Computed values

DFT (LDA) predicts that Pt3Pd4NiSi8 (Pm) (+3% uniaxial strain along [100], other dimensions held) (remark: doubtful) has an elastic strain energy of 10.92 meV per atom. SevenNet-l3i5+D3(BJ) (machine-learned potential) gives Pb2ZrTiO6 (P4mm) (-2% biaxial strain in the (001) plane) an elastic strain energy of 4.769 meV per atom and a ⟨σ$_∥$⟩ (tension positive) of -2.530 GPa. r2SCAN+D3(BJ) gives SiH (No. 164) (ε$_{biax}$ = -3% in the (0001) plane) an elastic strain energy of 14.41 meV per atom and a ⟨σ$_∥$⟩ (tension positive) of -4.871 GPa. SevenNet-l3i5 (machine-learned potential) predicts that AuPdCoFe (No. 47) (+1.5% [001]/[100] shear strain) has an elastic strain energy of 0.870 meV per atom and a τ of 1.309 GPa. MACE-MPA-0 (machine-learned potential) predicts that MnSbO$_3$ (No. 160) ((0001) biaxial strain, ε$_∥$ = -3%, ε$_⊥$ = 0) has an elastic strain energy of 18.34 meV per atom and a ⟨σ$_∥$⟩ (tension positive) of -8.165 GPa. DFT (LDA) predicts that zinc-blende BP (F-43m) (+2.4% biaxial strain in the (110) plane) has an elastic strain energy of 16.77 meV per atom and a ⟨σ$_∥$⟩ (tension positive) of 10.13 GPa. MACE-MPA-0 (machine-learned potential) gives GaP (No. 166) (ε$_{biax}$ = +1.5% in the (0001) plane) an elastic strain energy of 5.019 meV per atom and a ⟨σ$_∥$⟩ (tension positive) of 2.455 GPa. EAM (force field) predicts that Mo$_3$W$_4$ (No. 42) (under uniaxial strain of +2% in the [010] direction) has an elastic strain energy of 7.122 meV per atom and a uniaxial stress σ (positive in tension) of 7.239 GPa.